Formula; Symmetry; Case; Method; Remark; Result
Cu3P; I-43d; (100) surface; RPBE; on (100), next to Cu; "barrier to splitting adsorbed O2 in RPBE 0.14 eV; transition-state energy for splitting O2 in RPBE -0.75 eV; energy of O2's fragments side by side in RPBE -2.84 eV"
Cu3As; I-43d; (100) slab; RPBE; on (100), next to Cu; "barrier to splitting adsorbed O2 in RPBE 0.23 eV; energy of O2's fragments side by side in RPBE -2.89 eV"
Au8PtSc; P4/m; (121) slab; RPBE; on (121), next to Au and Sc; "barrier to splitting adsorbed O2 in RPBE 0.40 eV; energy of O2's fragments side by side in RPBE -3.35 eV"
PdAg2RbCsTe3; Cmce; (001) slab; RPBE; on (001), next to Rb and Te; "barrier to splitting adsorbed O2 in RPBE 0.82 eV; barrier to splitting gaseous O2 in RPBE 0.35 eV; energy of O2's fragments side by side in RPBE -2.17 eV; transition-state energy for splitting O2 in RPBE 0.35 eV"